SnSi<sub>11</sub> (Cm, No. 8), uniaxially strained by -0.75% along [001]
functional: DFT (LDA)
hole mass (harmonic mean over directions): 0.210 m_e

CrTaO4 (I41md), +2.4% biaxial strain in the (110) plane, other dimensions held
functional: DFT (PBEsol)
hole mass (harmonic mean over directions): 1.935 m_e
largest spin moment on one atom: 2.788 μB
energy relative to the unstrained cell: 18.31 meV/atom
mean in-plane stress, positive in tension: 11.31 GPa

Na<sub>3</sub>V<sub>6</sub>N<sub>11</sub> (P4bm, No. 100), +1.2% equibiaxial strain in (100)
functional: r2SCAN+D3(BJ)
hole mass (harmonic mean over directions): 1.702 m_e

BaK<sub>2</sub>S<sub>2</sub> (P-3m1, No. 164), uniaxially strained by -0.5% along [11-20]
functional: DFT (PBEsol)
remark: doubtful
hole mass (harmonic mean over directions): 2.485 m_e

HfGe<sub>2</sub>SiO<sub>8</sub> (Pmmm, No. 47)
functional: DFT (PBE)
hole mass (harmonic mean over directions): 1.841 m_e

SnSi<sub>3</sub>O<sub>8</sub> (Cmmm, No. 65)
functional: DFT (PBEsol)
hole mass (harmonic mean over directions): 1.335 m_e

ZrSiC2 (P63mc)
functional: WC
hole mass (harmonic mean over directions): 0.969 m_e

pyrochlore Y<sub>2</sub>Mn<sub>2</sub>O<sub>7</sub>, +2% equibiaxial strain in (110)
functional: DFT (PBEsol)
hole mass (harmonic mean over directions): 1.812 m_e
largest spin moment on one atom: 2.808 μB
energy relative to the unstrained cell: 9.995 meV/atom
mean in-plane stress, positive in tension: 7.488 GPa

Na<sub>2</sub>AlInSi<sub>4</sub>O<sub>12</sub> (C2, No. 5), +1.2% equibiaxial strain in (001)
functional: mBJ
hole mass (harmonic mean over directions): 3.889 m_e

Y2Zr2O5Se2 (I4/mmm), at 4 GPa
functional: DFT (PBEsol)
hole mass (harmonic mean over directions): 0.471 m_e

Sr<sub>2</sub>BiTaO<sub>6</sub> (Pmm2, No. 25)
functional: DFT (r2SCAN)
remark: doubtful
hole mass (harmonic mean over directions): 1.135 m_e

Bi<sub>2</sub>Sb<sub>4</sub>Se<sub>6</sub>Te<sub>3</sub>, two-dimensional structure, strained -2.4% along both in-plane axes
functional: DFT (PBE)
hole mass (harmonic mean over directions): 0.610 m_e
energy relative to the unstrained cell: 8.784 meV/atom
mean in-plane stress, positive in tension: -2.035 N/m

Mo<sub>2</sub>SSe<sub>3</sub> (Imm2, No. 44)
functional: r2SCAN+D3(BJ)
hole mass (harmonic mean over directions): 0.862 m_e

SnGeSi4N8 (Pm)
functional: DFT (PBE)
hole mass (harmonic mean over directions): 1.234 m_e

B<sub>2</sub>NP (Cm, No. 8), -1.5% equibiaxial strain in (001)
functional: DFT (PBE)
hole mass (harmonic mean over directions): 0.402 m_e

K<sub>2</sub>SnBr<sub>6</sub> (potassium hexabromostannate) (P4/mnc, No. 128)
functional: LAK
hole mass (harmonic mean over directions): 1.231 m_e

Mg<sub>8</sub>S<sub>7</sub>Se (P3m1, No. 156)
functional: DFT (LDA)
hole mass (harmonic mean over directions): 0.693 m_e

LaScCr<sub>2</sub>O<sub>6</sub> (R3, No. 146), 5 GPa
functional: LDA+U
remark: doubtful
hole mass (harmonic mean over directions): 3.784 m_e

Ge<sub>4</sub>Se<sub>3</sub>S (Pc, No. 7)
functional: rev-vdW-DF2
hole mass (harmonic mean over directions): 0.448 m_e
energy relative to the Pm order: -0.316 meV/atom

CrI<sub>2</sub> (chromium(II) iodide) (P2<sub>1</sub>, No. 4), +1.5% equibiaxial strain in (010)
functional: SCAN
remark: doubtful
hole mass (harmonic mean over directions): 2.139 m_e

KLaTi<sub>2</sub>O<sub>6</sub> (Fm-3m, No. 225), using the KLaHf<sub>2</sub>O<sub>6</sub> cell parameters
functional: LDA+U
remark: doubtful
hole mass (harmonic mean over directions): 1.332 m_e

B3P2N (Cmc21)
functional: GFN1-xTB (tight binding)
hole mass (harmonic mean over directions): 0.383 m_e
shear modulus (Hill average): 164.4 GPa
Young's modulus (Hill average): 388.6 GPa
Poisson's ratio (Hill average): 0.182
Vickers hardness (empirical estimate): 24.83 GPa

Na<sub>2</sub>TiWO<sub>6</sub> (R3, No. 146)
functional: LDA+U
remark: doubtful
hole mass (harmonic mean over directions): 2.555 m_e

Sc<sub>4</sub>YAlN<sub>6</sub> (C2, No. 5)
functional: DFT (r2SCAN)
hole mass (harmonic mean over directions): 0.395 m_e